## a-In–Ga–Zn–O with cation ratio In:Ga:Zn = 1:3:6, O vacancy holding one H (charge 0; as H on metal; the missing O was bonded to 1 In, 2 Ga and 1 Zn; nearest metals Zn at 1.7 Å, Ga at 1.9 Å, Ga at 2.3 Å, In at 2.7 Å and Ga at 3.2 Å)
HSE results
remark: not checked against measurements; a learned potential made the glass; it may ionize in a larger cell
energy relative to the mean of the two neighbouring charge states (positive if this form is never stable): 0.69 eV

## amorphous indium gallium oxide with an atomic In:Ga ratio of 1:2, O vacancy holding one H (charge 0; as H on metal; the missing O was bonded to 2 In and 2 Ga; nearest metals Ga at 1.8 Å, In at 2.0 Å, In at 2.3 Å, Ga at 2.5 Å and Ga at 3.7 Å)
HSE results
remark: not checked against measurements; a learned potential made the glass; it may ionize in a larger cell
energy relative to the mean of the two neighbouring charge states (positive if this form is never stable): 0.88 eV

## amorphous InGaZnO4, interstitial H (charge 0; as H on metal; nearest metals Zn at 1.7 Å, In at 1.9 Å, Ga at 2.8 Å, Zn at 2.8 Å and In at 2.9 Å)
HSE results
remark: not checked against measurements; a learned potential made the glass; the structure isn't a minimum in HSE06
energy relative to the mean of the two neighbouring charge states (positive if this form is never stable, counting only the hydride at -1): 2.24 eV

## glassy Ga2O3, interstitial H (charge 0; as H on metal; nearest metals Ga at 1.8 Å, Ga at 2.2 Å, Ga at 2.6 Å, Ga at 2.8 Å and Ga at 3.4 Å)
HSE results
remark: not checked against measurements; a learned potential made the glass
energy relative to the mean of the two neighbouring charge states (positive if this form is never stable, counting only the hydride at -1): 2.35 eV